DFT results

With HSE06 on r2SCAN geometries, we obtain for the O atom (of those within 4 Å) whose 1s level changes most at an O vacancy (charge 0) in amorphous InGaZnO$_{4}$ cooled from the melt at 270 K/ps (remark: such values missed their lab check; a learned potential made the glass; some sites may ionize in a larger cell; some sites aren't minima in HSE06; some sites include a lasting rearrangement of the glass) an average absolute ¹⁷O quadrupole coupling constant C_Q for 32 sites of 3.82 MHz, a minimum magnitude of the ¹⁷O quadrupolar coupling constant C_Q over 32 sites of 1.35 MHz, an unsigned ¹⁷O QCC (C_Q), max. over 32 sites of 6.23 MHz, a 1σ dispersion in the magnitude of C_Q (e²qQ/h) for ¹⁷O over 32 sites of 1.41 MHz, a mean abs(C_Q) of ¹⁷O bonded to 2 Ga and 1 Zn (3 sites) of 4.69 MHz and a size of the quadrupole coupling C_Q of ¹⁷O (mean over the 3 sites where it's bonded to 2 In, 1 Ga and 1 Zn) of 2.54 MHz.